DFT results

TiSnAs (P4/nmm, no. 129) | r²SCAN | V/N: 21.0 Å3/atom